[rev-vdW-DF2] 2H-MoS2 (monolayer, free-standing), defect: OH_S (remark: not checked against measurements): formation energy when neutral (from O2 gas, H2 gas and α-S) = -0.32 eV
[rev-vdW-DF2] adatom of Se on free-standing monolayer WSe2 (2H) under 2% biaxial compression (remark: not checked against measurements): formation energy when neutral (from solid Se) = 1.45 eV, formation energy when neutral (W-rich) = 2.17 eV, formation energy when neutral (Se-rich) = 1.45 eV
[rev-vdW-DF2] Ni_Mo defect in a free-standing 2H-MoTe2 monolayer (remark: not checked against measurements): formation energy when neutral (from fcc Ni and bcc Mo) = 2.17 eV
[r2SCAN+rVV10] substitutional Mn–S vacancy complex, with Mn at the W site, in freestanding monolayer 2H-WS2 (remark: not checked against measurements): formation energy when neutral (from α-Mn, bcc W and α-S) = 3.97 eV